DFT results

Compound; Space group; System; Functional; Remark; Surface energy [J/m2]; expt.
VHfO4(110) surface; I4_1md, No. 109; 4.7 Å film; r2SCAN; doubtful: it includes the strain energy of another functional's geometry; 1.1; -
wurtzite GaN(11-20) surface; P6_3mc, No. 186; 8.0 Å film; SevenNet-l3i5 (machine-learned potential); -; 1.6; -
SnNiCuAg(110) surface; F-43m, No. 216; 8.9 Å film; PBE; -; 0.7; -
CSi2(010) surface; C2/m, No. 12; 9.7 Å film; LDA; doubtful: it includes the strain energy of another functional's geometry; 1.5; -
BAl2As2Sb(100) surface; Imm2, No. 44; 3.9 Å film; TPSS; doubtful: it includes the strain energy of another functional's geometry; 0.6; -
CsCl(110) surface; Pm-3m, No. 221; 8.4 Å film; PBE; doubtful: it includes the strain energy of another functional's geometry; 0.1; -
AlGa3As2P2(010) surface; Cm, No. 8; 5.9 Å film; r2SCAN; -; 0.9; -
wurtzite BN(10-10) surface; -; 19.9 Å film; non-SCC DFTB+LJ (tight binding); -; 1.2; -
Ruddlesden-Popper Sr2TiO4; I4/mmm; (001) surface, 12.5 Å film; rigid-ion Morse (force field); -; 0.7; -
MnNa2N2(11-20) surface; P-3m1, No. 164; 7.4 Å film; PBEsol; -; -0.2; -
monoclinic CoGe(100) surface; C2/m, No. 12; 17.0 Å film; PBE; doubtful: it includes the strain energy of another functional's geometry; 1.7; -
Cd3S2Se; Imm2; (100) surface, 8.4 Å film; PET-OMAD-S (machine-learned potential); -; 0.4; -
WNb2(001) surface; Fmmm, No. 69; 6.9 Å film; PBEsol; -; 2.5; -
Al2GaPAs2(11-20) surface; P3m1, No. 156; 5.9 Å film; PBEsol; -; 0.9; -
GaTlTe2(101) surface; I4/mcm, No. 140; 10.5 Å film; PBEsol; -; 0.4; -
hcp Ag(0001) surface; P6_3/mmc, No. 194; 4.7 Å film; MS2; doubtful: it includes the strain energy of another functional's geometry; 1.0; Ag (Fm-3m): mean surface energy 1.14 J/m²
Ni2Pd(10-10) surface; P-3m1, No. 164; 9.1 Å film; r2SCAN; doubtful: it includes the strain energy of another functional's geometry; 1.9; -
Co3Pd; Pmmm; (110) surface, 6.2 Å film; MEAM (force field); -; 2.0; -
cubic ScN(001) surface; -; 13.6 Å film; SevenNet-l3i5 (machine-learned potential); -; 1.1; -
MoVN2(10-10) surface; P6_3/mmc, No. 194; 4.8 Å film; PBE; -; 2.3; -
bcc Nb(110) surface; -; 18.5 Å film; PBEsol; -; 2.3; Nb (Im-3m): mean surface energy 2.1 J/m² (high temperature, near melting point)
rhombohedral Bi; R-3m; (0001) surface, 7.8 Å film; r2SCAN+D4; -; 0.3; Bi (phase not stated): mean surface energy 0.55 J/m² (523 K, approximate value)
MoGeSi(110) surface; I4mm, No. 107; 11.6 Å film; r2SCAN; doubtful: it includes the strain energy of another functional's geometry; 2.1; -
FeNiB2; Pmn21; (100) surface, 7.7 Å film; RPBE; doubtful: it includes the strain energy of another functional's geometry; 2.9; -
ScP; P63/mmc; (11-20) surface, 7.4 Å film; PET-MAD-S 1.6 (machine-learned potential); -; 1.5; -
SnGeTe2(010) surface; Cm, No. 8; 6.5 Å film; rev-vdW-DF2; doubtful: it includes the strain energy of another functional's geometry; 0.5; -
Pd6GeSi2; P-62m; (10-10) surface, 11.3 Å film; PBEsol; -; 1.7; -
ZrGa2-type Al2Ti(010) surface; -; 6.1 Å film; r2SCAN; doubtful: it includes the strain energy of another functional's geometry; 1.7; -
L11 CuNi(10-10) surface; -; 5.0 Å film; PBEsol; -; 2.4; -
fct PtCo(110) surface; -; 9.4 Å film; PET-OMat-S (machine-learned potential); -; 2.2; -
InScYN3(110) surface; I4mm, No. 107; 7.0 Å film; SevenNet-l3i5 (machine-learned potential); -; 0.8; -
CuCrS2; R3m; (11-20) surface, 3.5 Å film; LDA; doubtful: it includes the strain energy of another functional's geometry; 0.7; -